free pair of neutral phosphorus and argon atoms, lowest electronic state identified by scalar-relativistic r²SCAN => energy separation of the two lowest-lying electronic configurations found at an internuclear distance of 0.15 Å 0.10 eV, energy separation of the two lowest-lying electronic configurations found at an internuclear distance of 0.2 Å 0.54 eV, energy separation of the two lowest-lying electronic configurations found at an internuclear distance of 0.25 Å 0.49 eV, energy separation of the two lowest-lying electronic configurations found at an internuclear distance of 0.3 Å 0.44 eV, energy separation of the two lowest-lying electronic configurations found at an internuclear distance of 0.7 Å 0.15 eV, energy separation of the two lowest-lying electronic configurations found at an internuclear distance of 0.8 Å 0.18 eV
an isolated pair of neutral Cu and Ba atoms, lowest electronic state found by scalar-relativistic r²SCAN => energy separation of the two lowest-lying electronic configurations found at an internuclear distance of 1 Å 0.69 eV, energy separation of the two lowest-lying electronic configurations found at an internuclear distance of 1.1 Å 0.50 eV, energy separation of the two lowest-lying electronic configurations found at an internuclear distance of 1.2 Å 0.33 eV, energy separation of the two lowest-lying electronic configurations found at an internuclear distance of 1.3 Å 0.23 eV, energy separation of the two lowest-lying electronic configurations found at an internuclear distance of 1.4 Å 0.20 eV, energy separation of the two lowest-lying electronic configurations found at an internuclear distance of 1.5 Å 0.24 eV
an isolated pair of neutral Mg and Y atoms, lowest electronic state found by scalar-relativistic r²SCAN => energy separation of the two lowest-lying electronic configurations found at an internuclear distance of 0.2 Å 0.79 eV, energy separation of the two lowest-lying electronic configurations found at an internuclear distance of 0.45 Å 0.84 eV, energy separation of the two lowest-lying electronic configurations found at an internuclear distance of 0.5 Å 0.55 eV, energy separation of the two lowest-lying electronic configurations found at an internuclear distance of 0.6 Å 0.69 eV, energy separation of the two lowest-lying electronic configurations found at an internuclear distance of 0.7 Å 0.65 eV, energy separation of the two lowest-lying electronic configurations found at an internuclear distance of 0.8 Å 0.69 eV
free pair of neutral ruthenium and iodine atoms, lowest electronic state identified by scalar-relativistic r²SCAN => energy separation of the two lowest-lying electronic configurations found at an internuclear distance of 0.35 Å 0.53 eV, energy separation of the two lowest-lying electronic configurations found at an internuclear distance of 0.45 Å 0.09 eV, energy separation of the two lowest-lying electronic configurations found at an internuclear distance of 0.5 Å 0.25 eV, energy separation of the two lowest-lying electronic configurations found at an internuclear distance of 0.6 Å 0.27 eV, energy separation of the two lowest-lying electronic configurations found at an internuclear distance of 0.7 Å 0.28 eV, energy separation of the two lowest-lying electronic configurations found at an internuclear distance of 0.8 Å 0.65 eV
free pair of neutral palladium and lead atoms, lowest electronic state identified by scalar-relativistic r²SCAN => energy separation of the two lowest-lying electronic configurations found at an internuclear distance of 1.4 Å 0.16 eV, energy separation of the two lowest-lying electronic configurations found at an internuclear distance of 1.5 Å 0.37 eV, energy separation of the two lowest-lying electronic configurations found at an internuclear distance of 1.6 Å 0.04 eV, energy separation of the two lowest-lying electronic configurations found at an internuclear distance of 1.8 Å 0.45 eV, energy separation of the two lowest-lying electronic configurations found at an internuclear distance of 2 Å 0.60 eV, energy separation of the two lowest-lying electronic configurations found at an internuclear distance of 2.2 Å 0.56 eV
free pair of neutral osmium and bismuth atoms, lowest electronic state identified by scalar-relativistic r²SCAN => energy separation of the two lowest-lying electronic configurations found at an internuclear distance of 1.3 Å 0.69 eV, energy separation of the two lowest-lying electronic configurations found at an internuclear distance of 1.4 Å 0.52 eV, energy separation of the two lowest-lying electronic configurations found at an internuclear distance of 1.6 Å 0.25 eV, energy separation of the two lowest-lying electronic configurations found at an internuclear distance of 2 Å 0.75 eV, energy separation of the two lowest-lying electronic configurations found at an internuclear distance of 2.2 Å 0.37 eV, energy separation of the two lowest-lying electronic configurations found at an internuclear distance of 2.4 Å 0.14 eV
free pair of neutral hydrogen and vanadium atoms, lowest electronic state identified by scalar-relativistic r²SCAN => energy separation of the two lowest-lying electronic configurations found at an internuclear distance of 0.15 Å 0.75 eV, energy separation of the two lowest-lying electronic configurations found at an internuclear distance of 0.45 Å 0.94 eV, energy separation of the two lowest-lying electronic configurations found at an internuclear distance of 0.5 Å 0.84 eV, energy separation of the two lowest-lying electronic configurations found at an internuclear distance of 0.6 Å 0.74 eV, energy separation of the two lowest-lying electronic configurations found at an internuclear distance of 0.7 Å 0.83 eV, energy separation of the two lowest-lying electronic configurations found at an internuclear distance of 0.9 Å 0.88 eV
free pair of neutral hydrogen and rhenium atoms, lowest electronic state identified by scalar-relativistic r²SCAN => energy separation of the two lowest-lying electronic configurations found at an internuclear distance of 0.07 Å 0.18 eV, energy separation of the two lowest-lying electronic configurations found at an internuclear distance of 0.1 Å 0.18 eV, energy separation of the two lowest-lying electronic configurations found at an internuclear distance of 0.125 Å 0.22 eV, energy separation of the two lowest-lying electronic configurations found at an internuclear distance of 0.15 Å 0.29 eV, energy separation of the two lowest-lying electronic configurations found at an internuclear distance of 0.2 Å 0.41 eV, energy separation of the two lowest-lying electronic configurations found at an internuclear distance of 0.25 Å 0.48 eV
isolated neutral Xe–Xe diatomic system, lowest electronic state identified by scalar-relativistic r²SCAN => energy separation of the two lowest-lying electronic configurations found at an internuclear distance of 0.35 Å 0.47 eV, energy separation of the two lowest-lying electronic configurations found at an internuclear distance of 0.6 Å 0.69 eV, energy separation of the two lowest-lying electronic configurations found at an internuclear distance of 0.8 Å 0.11 eV, energy separation of the two lowest-lying electronic configurations found at an internuclear distance of 0.9 Å 0.01 eV, energy separation of the two lowest-lying electronic configurations found at an internuclear distance of 1 Å 0.48 eV, energy separation of the two lowest-lying electronic configurations found at an internuclear distance of 1.1 Å 0.54 eV
an isolated pair of neutral Ne and K atoms, lowest electronic state found by scalar-relativistic r²SCAN => energy separation of the two lowest-lying electronic configurations found at an internuclear distance of 0.6 Å 0.64 eV, energy separation of the two lowest-lying electronic configurations found at an internuclear distance of 0.7 Å 0.97 eV, energy separation of the two lowest-lying electronic configurations found at an internuclear distance of 0.8 Å 0.82 eV, energy separation of the two lowest-lying electronic configurations found at an internuclear distance of 0.9 Å 0.81 eV, energy separation of the two lowest-lying electronic configurations found at an internuclear distance of 1 Å 0.91 eV
free pair of neutral vanadium and tellurium atoms, lowest electronic state identified by scalar-relativistic r²SCAN => energy separation of the two lowest-lying electronic configurations found at an internuclear distance of 1.2 Å 0.72 eV, energy separation of the two lowest-lying electronic configurations found at an internuclear distance of 1.3 Å 0.28 eV, energy separation of the two lowest-lying electronic configurations found at an internuclear distance of 1.4 Å 0.05 eV, energy separation of the two lowest-lying electronic configurations found at an internuclear distance of 1.5 Å 0.33 eV, energy separation of the two lowest-lying electronic configurations found at an internuclear distance of 1.6 Å 0.82 eV, energy separation of the two lowest-lying electronic configurations found at an internuclear distance of 1.8 Å 0.39 eV
free pair of neutral cadmium and xenon atoms, lowest electronic state identified by scalar-relativistic r²SCAN => energy separation of the two lowest-lying electronic configurations found at an internuclear distance of 0.5 Å 0.86 eV, energy separation of the two lowest-lying electronic configurations found at an internuclear distance of 0.6 Å 0.18 eV, energy separation of the two lowest-lying electronic configurations found at an internuclear distance of 0.7 Å 0.78 eV, energy separation of the two lowest-lying electronic configurations found at an internuclear distance of 0.8 Å 0.01 eV, energy separation of the two lowest-lying electronic configurations found at an internuclear distance of 0.9 Å 0.49 eV